DFT results

Task: estimate the OFR2 result for Ta_Fe in bcc Fe in Im-3m (3.12% Ta).
Answer: density of electronic states g(E) within roughly 0.4 eV on either side of the Fermi level 0.817 states/eV per atom, spin polarisation near the Fermi level 30.70 %, total spin magnetic moment of the cell 66.13 Bohr magnetons and largest atomic spin magnetic moment 2.358 Bohr magnetons

Task: estimate the DFT-LDA result for a neutral F interstitial in BiIn2Sb3Te9 in P1 (30-atom cell).
Answer: density of electronic states g(E) within roughly 0.4 eV on either side of the Fermi level 0.374 states/eV per atom

Task: estimate the GGA-PBEsol result for MgFeBi2O6 in R3 (remark: doubtful: the cell isn't fully relaxed).
Answer: density of electronic states g(E) within roughly 0.4 eV on either side of the Fermi level 0.334 states/eV per atom, spin polarisation near the Fermi level -98.30 % and largest atomic spin magnetic moment 1.543 Bohr magnetons

Task: estimate the r2SCAN meta-GGA result for neutral C_i in YMnCrSi2 in I-4m2 (25-atom cell).
Answer: density of electronic states g(E) within roughly 0.4 eV on either side of the Fermi level 0.449 states/eV per atom, spin polarisation near the Fermi level 3.60 %, total spin magnetic moment of the cell 3.632 Bohr magnetons and largest atomic spin magnetic moment 3.463 Bohr magnetons

Q: What does GGA-PBEsol give for Cr12Ga2Sn in I4/m?
A: The density of electronic states g(E) within roughly 0.4 eV on either side of the Fermi level is 0.675 states/eV per atom, the Hill shear modulus is 120.7 GPa, the E_VRH is 309.6 GPa, the elastic tensor component C11 is 391.1 GPa, the elastic tensor component C12 is 148.6 GPa and the elastic tensor component C13 is 164.3 GPa.

Q: What does GGA-PBEsol give for V6IrAl in Pm-3?
A: The density of electronic states g(E) within roughly 0.4 eV on either side of the Fermi level is 0.974 states/eV per atom.

Task: estimate the HSE06 hybrid DFT result for Sc2AsO in R-3m.
Answer: density of electronic states g(E) within roughly 0.4 eV on either side of the Fermi level 0.317 states/eV per atom, Hill shear modulus 65.71 GPa, E_VRH 167.1 GPa, elastic tensor component C11 187.6 GPa, elastic tensor component C12 88.35 GPa and elastic tensor component C13 82.67 GPa

Q: What does HSEsol give for neutral Au_Zn (8-fold site) in La2Au3Zn6 in P31m (33-atom cell)?
A: The density of electronic states g(E) within roughly 0.4 eV on either side of the Fermi level is 0.486 states/eV per atom.

Task: estimate the GGA-PBEsol result for TlTe in C2/c (remark: doubtful).
Answer: density of electronic states g(E) within roughly 0.4 eV on either side of the Fermi level 0.288 states/eV per atom

Task: estimate the BEEF-vdW result for NbIr5 in P2/m.
Answer: density of electronic states g(E) within roughly 0.4 eV on either side of the Fermi level 0.727 states/eV per atom

Q: What does GGA-PBEsol give for Rh2PtAl4 in C2/m?
A: The density of electronic states g(E) within roughly 0.4 eV on either side of the Fermi level is 0.286 states/eV per atom.

Task: estimate the vdW-DF2 result for Al_Mg in MgWRh6 in P4/mmm (1 in 4).
Answer: density of electronic states g(E) within roughly 0.4 eV on either side of the Fermi level 0.807 states/eV per atom

Q: What does r2SCAN meta-GGA give for Lu_Y (site 1 of 3) in Y7Rh3 in P6_3mc (1 in 28)?
A: The density of electronic states g(E) within roughly 0.4 eV on either side of the Fermi level is 1.011 states/eV per atom.

Q: What does r2SCAN meta-GGA give for Ru6NiAl7 in R-3?
A: The density of electronic states g(E) within roughly 0.4 eV on either side of the Fermi level is 0.648 states/eV per atom.

Task: estimate the GGA-PBEsol result for neutral V_Pt in PtNi3GeSi3 in R3 (32-atom cell).
Answer: density of electronic states g(E) within roughly 0.4 eV on either side of the Fermi level 0.423 states/eV per atom

Task: estimate the r²SCAN+D3(BJ) result for Cu_Si in TaSi2 in P3_212 (1 in 18).
Answer: density of electronic states g(E) within roughly 0.4 eV on either side of the Fermi level 0.252 states/eV per atom